Simulation summary

ordered SnSb₀.₅As₀.₅ [P4/mmm] by PBE (remark: doubtful: the cell and its end members may not have kept one structure) => SnAs–SnSb mixing energy (Fm-3m endmembers as reference) 37.10 meV/atom